[r2SCAN+rVV10] melt-quenched amorphous Ge7Sb12Se81 (at.%) (remark: a learned potential made the glass; its conductivities tend to be high): κ_min (Cahill-Pohl, 300 K) = 0.24 W/(m K), Cahill–Pohl κ_min(T → ∞) = 0.25 W/(m K), longitudinal sound velocity vl = 2.10 km s⁻¹, transverse sound speed cT = 1.12 km s⁻¹
[r2SCAN+rVV10] melt-quenched amorphous Si0.66Al0.34O1.012N0.545 (remark: a learned potential made the glass): κ_min (Cahill-Pohl, 300 K) = 1.4 W/(m K), Cahill–Pohl κ_min(T → ∞) = 1.8 W/(m K), longitudinal sound velocity vl = 8.03 km s⁻¹, transverse sound speed cT = 4.57 km s⁻¹